Simulation summary

[r²SCAN] HfCuGa₂ [Cmcm]: compression modulus = 130 GPa